First-principles data

PBEsol on HSE06 geometries predicts that a substitutional Al atom in C (carbon) (Fd-3m) (charge 0, spin 1/2, about C3v symmetry, nucleus: C with 4 C at 1.52 to 1.56 Å, 4.17 Å from the atom with the most spin, mean of 3 alike) has an A$_{iso}$(¹³C) of 0.29 MHz, a b(¹³C) (where A∥ = a + 2b) of 1.97 MHz and a ∫(ρ↑ − ρ↓) dV over the atom's Voronoi cell of 0.013 electrons.
GGA-PBEsol predicts that pseudomorphic Zn on the bare Ti-face of TiN(111) (remark: the same calculation in r2SCAN+rVV10 missed its lab check on wetting; the slab's magnetism may be an artefact) has a ΔE$_{f}$ (ML 1) per atom vs. unstrained bulk metal, negative for wetting of -0.70 eV, a layer-resolved formation energy per atom, ML 2, relative to unstrained bulk metal of 0.02 eV, a layer-resolved formation energy per atom, ML 3, relative to unstrained bulk metal of 0.03 eV, a Δγ for the first monolayer, bulk-metal reference of -1.46 J m⁻² and a −E$_{ads}$ per atom for the first monolayer, relative to free atoms (positive = bound) of 2.29 eV.
r²SCAN predicts that N-decorated O vacancy near the interface of amorphous SiO$_{2}$ on amorphous InGaZnO$_{4}$ (interface model 2) (0.4 Å from interface 1 on the amorphous SiO$_{2}$ side) (remark: one site in one model; the same calculation in HSE06 missed its lab check) has a thermodynamic transition level ε(0/-1) relative to the valence band maximum of amorphous InGaZnO$_{4}$ of 0.59 eV.
ωB97M-V//r2SCAN+rVV10 predicts that the reaction [C2H3O2]* + Ru(tmm)(CO)3 → [C2H3O2]Ru(tmm)(CO)2* + CO (Ru(tmm)(CO)3 = tricarbonyl(trimethylenemethane)ruthenium) at a full inhibitor layer of acetic acid (bound by AcOH + OH* → C2H3O2* + H2O; 5.4 per nm²), less one molecule per cell, on amorphous Al2O3 with 7.2 OH per nm² (1.11 nm² cell) (remark: not checked against measurements; an unconfirmed saddle; one patch of a glass that a learned potential made; the reference layer relaxed to a lower form; the slab has a lower form) has a saddle-point energy relative to the isolated reactants of 1.25 eV and an activation barrier from the adsorbed state of 1.89 eV.
RPBE//rev-vdW-DF2 gives the reaction H2O* + O* → 2 OH* on Ru(0001) precovered with 11.8 O per nm² (1.02 nm² surface supercell) (remark: not checked against measurements; the layer rearranges into a higher form than its reference, and a lower one may exist) a reaction energy with each species adsorbed separately of 0.55 eV.
HSE06 gives interstitial O in amorphous Ga2O3 (at a site where it rests at charge 0 as a peroxide ion, with O bonded to Ga at 1.92 Å, Ga at 2.08 Å, and O bonded to Ga at 1.89 Å, Ga at 2.10 Å, Fermi level at the conduction band minimum, against ½O2) (remark: a learned potential made the glass; not checked against measurements, and a related check on crystals missed; one site in one model) a formation energy in charge state 0 of 1.34 eV.
CCSD(T)//PBE0-D3(BJ) predicts that the gas-phase reaction Mo(O)HBr2 → MoOBr + HBr (remark: not checked against measurements; the saddle lies below the separated products; a large T1 diagnostic; the products need a change of spin) has an enthalpy of activation at 298 K (one step) of 225.6 kJ mol⁻¹.
ωB97M-V//PBE0-D3(BJ) gives the gas-phase reaction AlCl2F → AlClF + Cl (remark: not checked against measurements) a reaction enthalpy Δ$_{r}$H at T = 298 K of 490.0 kJ mol⁻¹.